Simulation summary

LDA gives Cu5 Ni1 Ru2 in Pmmm a density of states N(E) averaged over approximately E$_{F}$ ± 0.2 eV of 0.906 states/eV per atom.
mBEEF predicts that CrB-type vanadium monoboride (uniaxial [010] strain of -4.5%, laterally clamped) has a density of states N(E) averaged over approximately E$_{F}$ ± 0.2 eV of 0.266 states/eV per atom, a ⟨v$_{F}$⟩ of 3.834 10⁵ m/s, a strain energy of 42.72 meV per atom and a uniaxial tensile stress (negative in compression) of -35.99 GPa.
HSE06 gives ScAg5As in P4/mmm a density of states N(E) averaged over approximately E$_{F}$ ± 0.2 eV of 0.358 states/eV per atom.
HISS gives Ge2 Mn2 U1 in I4/mmm (+1.2% equibiaxial strain in (001)) a density of states N(E) averaged over approximately E$_{F}$ ± 0.2 eV of 0.249 states/eV per atom, a DOS spin polarization near E$_{F}$ of -10.02 % and a maximum spin magnetic moment on a single atom of 4.232 Bohr magnetons.
BLYP gives Co1 Fe1 Ta1 Ti1 in F$\bar{4}$3m a density of states N(E) averaged over approximately E$_{F}$ ± 0.2 eV of 0.853 states/eV per atom, a ⟨v$_{F}$⟩ of 3.131 10⁵ m/s, a DOS spin polarization near E$_{F}$ of 45.92 % and a maximum spin magnetic moment on a single atom of 0.981 Bohr magnetons.
PBEsol predicts that Hg2 Mg1 S3 in P$\bar{3}$m1 (remark: doubtful: the average over energy may be far from the value at the Fermi level itself, and can even change the other way) has a density of states N(E) averaged over approximately E$_{F}$ ± 0.2 eV of 0.339 states/eV per atom.
r2SCAN gives Ir2 Mo1 Ni4 W1 in Amm2 a density of states N(E) averaged over approximately E$_{F}$ ± 0.2 eV of 0.792 states/eV per atom, a G$_{H}$ of 114.7 GPa, a polycrystalline Young's modulus (Hill) of 304.4 GPa, a ν (Hill average) of 0.327, a v$_{L}$ (polycrystal) of 5.513 km s⁻¹ and an aggregate shear-wave velocity V$_{S}$ of 2.795 km s⁻¹.
PBEsol predicts that Nb1 Sb1 Ti2 in Ama2 (under biaxial strain of -2.25% in the (001) plane, other dimensions fixed) has a density of states N(E) averaged over approximately E$_{F}$ ± 0.2 eV of 1.281 states/eV per atom, a strain energy of 19.76 meV per atom and a mean in-plane stress (negative in compression) of -8.118 GPa.
r2SCAN predicts that Co1 Ru7 W2 in P3m1 (applied [1$\bar{1}$00]–[0001] shear of +4.5%) has a density of states N(E) averaged over approximately E$_{F}$ ± 0.2 eV of 0.861 states/eV per atom, a DOS spin polarization near E$_{F}$ of -3.67 % and a maximum spin magnetic moment on a single atom of 1.561 Bohr magnetons.
LDA gives NiAs-type TiTe in P63/mmc (at 3 GPa) a density of states N(E) averaged over approximately E$_{F}$ ± 0.2 eV of 0.689 states/eV per atom and a ⟨v$_{F}$⟩ of 2.088 10⁵ m/s.
PBEsol predicts that Na2Hg2CaBi2 in R-3m (+1% biaxial strain in the (0001) plane) has a density of states N(E) averaged over approximately E$_{F}$ ± 0.2 eV of 0.334 states/eV per atom, a strain energy of 1.197 meV per atom and a mean in-plane stress (negative in compression) of 0.685 GPa.
BEEF-vdW gives Zr3MoC4 in R-3m a density of states N(E) averaged over approximately E$_{F}$ ± 0.2 eV of 0.256 states/eV per atom.
r2SCAN gives Ni2 Pt1 Si1 in Pmc2$_{1}$ (constrained to the Ni$_{2}$GeSi lattice) (remark: doubtful: the average over energy may be far from the value at the Fermi level itself, and can even change the other way) a density of states N(E) averaged over approximately E$_{F}$ ± 0.2 eV of 0.376 states/eV per atom.
PBEsol predicts that B1 vanadium carbide has a density of states N(E) averaged over approximately E$_{F}$ ± 0.2 eV of 0.550 states/eV per atom, a ⟨v$_{F}$⟩ of 4.783 10⁵ m/s and a ΔE relative to Cmcm of -422.2 meV per atom.
r2SCAN gives Br5 Cs2 O1 W1 in I4mm (remark: doubtful: a missing or small moment may come from starting with too little spin, or none) a density of states N(E) averaged over approximately E$_{F}$ ± 0.2 eV of 0.465 states/eV per atom.
PBEsol gives Y2TaNbSn2 in P-4m2 a density of states N(E) averaged over approximately E$_{F}$ ± 0.2 eV of 1.041 states/eV per atom.